DFT results

Within HSE06 on r2SCAN+rVV10 geometries, La-Ta co-doped m-HfO<sub>2</sub> (P21/c), 6.25 cat% La and 6.25 cat% Ta (in-plane cell vectors of the polar phase's (001) plane scaled by -2% biaxial strain, own orientation of lowest energy, one special quasi-random Hf<sub>28</sub>La<sub>2</sub>Ta<sub>2</sub>O<sub>64</sub> cell) (remark: not checked against measurements) is found to have a calculated electronic band gap (counting any defect levels) of 5.22 eV.
wurtzite ZnO with Al on 8.33% of the cation sites and compensating vacancies on 4.17% of the cation sites (stress-free, one quasi-random Zn42Al4O48 cell, uniform polarization reversal through the layered hexagonal structure) was studied in HSE06 on r2SCAN+rVV10 geometries, where its calculated electronic band gap (at the transition state) equals 2.79 eV.
Within optB86b-vdW, a bilayer of H-WSeTe (Se-W-Te from the bottom) on H-WSeTe (Te-W-Se from the bottom) in AbA BaB stacking (stacking sequence read from the bottom up, capital letters denote anions) (remark: not checked against measurements) is found to have a calculated electronic band gap of 0.87 eV.
Within HSE06 on r2SCAN+rVV10 geometries, wurtzite ZnS doped with 16.7% Cd on the cation sites (no applied stress, one quasirandom Zn<sub>40</sub>Cd<sub>8</sub>S<sub>48</sub> supercell, lowest-energy route found for polarity inversion of 48 f.u., path unconstrained) is found to have a calculated electronic band gap (at the transition state) of 3.17 eV.
wurtzite-type ZnO substituted with lithium on 8.33% of the cation sites and compensating oxygen vacancies on 4.17% of the oxygen sites (no applied stress, one quasirandom Zn<sub>44</sub>Li<sub>4</sub>O<sub>46</sub> supercell, lowest-energy route found for polarity inversion of 48 f.u., path unconstrained) was studied in HSE06 on r2SCAN+rVV10 geometries, where its calculated electronic band gap (at the transition state) equals 2.50 eV.
Within hybrid DFT (HSE06), wurtzite Zn<sub>0.67</sub>Mg<sub>0.33</sub>O doped with Si (4.17% of cation sites), charge-compensated by cation vacancies (4.17% of cation sites) (zero pressure, one Zn<sub>28</sub>Mg<sub>16</sub>Si<sub>2</sub>O<sub>48</sub> SQS) (remark: this method missed its lab check) is found to have a calculated electronic band gap (counting any defect levels) of 2.91 eV.
antipolar orthorhombic (Pbca) HfO2 with Y on 3.12% of the cation sites and P on 3.12% of the cation sites (stress-free, one quasi-random Hf30YPO64 cell) was studied in DFT (LDA) (remark: not checked against measurements), where its calculated electronic band gap (counting any defect levels) equals 3.91 eV.
Within r2SCAN+rVV10, antipolar orthorhombic (Pbca) HfO2 with Nd on 6.25% of the cation sites and compensating vacancies on 1.56% of the O sites (clamped to the polar phase's (111) plane at 0% biaxial strain, in its own lowest orientation, one quasi-random Hf30Nd2O63 cell) (remark: not checked against measurements; 4f levels left out) is found to have a calculated electronic band gap (counting any defect levels) of 4.03 eV.